DFT results

compound, space group, functional, remark, energy of mixing from HfTaSe4 and ZrTaSe4 in the P-3m1 structure [meV/atom]
ordered Hf0.5Zr0.5TaSe4, C2/m, HSE06+D3(BJ), doubtful: it includes the strain energy of another functional's geometry, 0.070